First-principles data

Ga2Al2AsP3 (Pm) by r2SCAN+D3(BJ) (remark: doubtful: it includes the strain energy of another functional's geometry) => mixing enthalpy with respect to Pmc21 GaAlAs2 and Pmc21 GaAlP2 3.976 meV/atom